Computed values

MS-B86bl run on tetragonal K₂GeBr₆ (space group I4/m, tetragonal), on the lattice of K2GeCl6 finished: calculated E_gap = 1.16 eV
PBEsol run on tetragonal Y₂CoPt (space group P4/mmm, tetragonal), on the lattice of Y2CoNi finished: calculated E_gap = 0.00 eV
AM05 run on rhombohedral Au₂CuSn₄ (space group R-3m, rhombohedral) finished: calculated E_gap = 0.00 eV
LDA run on Ba2AlNbO6 (space group Fm-3m), +2% biaxial strain in the (111) plane finished: calculated E_gap = 2.96 eV
PBEsol run on hexagonal Ag₂UF₆ (space group P-62m, hexagonal) (remark: doubtful: the gap is so narrow that the bands may be crossed or inverted) finished: calculated E_gap = 0.05 eV
r2SCAN run on hexagonal Ca₂AgAuAs₂ (space group P-6m2, hexagonal) finished: calculated E_gap = 0.00 eV
PBEsol+DMFT run on trigonal Hf₃TiSe₅Te₃ (space group P3m1, trigonal) finished: calculated E_gap = 0.00 eV
r2SCAN+rVV10 run on trigonal Sc₂CF₂ (space group P-3m1, trigonal) finished: calculated E_gap = 1.24 eV
HSE06 run on cubic RhPtNiGa (space group F-43m, cubic), +2.25% biaxial strain in the (110) plane finished: calculated E_gap = 0.00 eV
r2SCAN run on Co2Pd3Pt3 (space group Fmmm) (remark: not the ground state) finished: calculated E_gap = 0.00 eV
HSE06 run on orthorhombic ordered ScSe₀.₂S₀.₈ (space group Immm, orthorhombic), -1.5% uniaxial strain along [100], other dimensions held finished: calculated E_gap = 0.00 eV
HSE06 run on orthorhombic Al₄CO₄ (space group Cmc2₁, orthorhombic), +6.75% shear strain between [010] and [100] finished: calculated E_gap = 5.07 eV
r2SCAN run on orthorhombic InAlS₂Se (space group Cmc2₁, orthorhombic), +3% biaxial strain in the (010) plane, other dimensions held finished: calculated E_gap = 1.85 eV
OFR2 run on TaTiCo4Al2 (space group P4/mmm) finished: calculated E_gap = 0.00 eV
M05-2X run on Ba2ZrTiN4 (space group P4mm) finished: calculated E_gap = 4.90 eV
rev-vdW-DF2 run on monoclinic VSnS₃Se (space group Pm, monoclinic) finished: calculated E_gap = 0.00 eV